Simulation summary

formula & symmetry & case & functional & remark & result \\
\hline
CuAl & - & thin film exposing the (001) face, about 13 Å thick (on the ordered crystal's own axes), with Ag for the outermost Cu & r²SCAN & - & density of states within about 0.2 eV of the Fermi level 0.260 states/eV per atom \\
Be2KBO3F2 & R32 & neutral F vacancy (V_F), 36-atom cell, from the pure elements & SevenNet-0 (machine-learned potential) & - & formation energy 4.94 eV \\
CuPt-ordered InGaAs2 & R3m & - & r²SCAN & - & theoretical gap between filled and empty levels 0.120 eV \\
Al2Ni(10-10) surface & P-3m1 & 12.0 Å film & LDA & - & surface energy 1.35 J/m² \\
Al2GaN3 & Cm & neutral N vacancy (V_N) (site 6 of 6), 24-atom cell & r²SCAN & doubtful: the moment doesn't fit the electron count, so bands are partly filled on this k-mesh & net spin moment of the cell 0.625 μB; largest spin moment on one atom 0.076 μB \\
Zn2MgO3 & - & thin film exposing the (010) face, about 15 Å thick ({110} on the underlying cubic axes), with Cd for the outermost Zn & GGA-PBE & - & mean distance to the nearest neighbour 1.997 Å; height between the outermost atoms 13.37 Å; distance from a replaced site to the nearest atom of the rest of the film 2.108 Å \\
WSeS & - & As dopant on a Se site (As_Se) in a sheet, 14.3% As & GGA-PBE & doubtful & net spin moment of the cell 0.333 μB; largest spin moment on one atom 0.048 μB \\
PbZnCu2S4(100) surface & I-4 & 5.5 Å film & revPBE+D3(BJ) & - & theoretical band gap 0.66 eV \\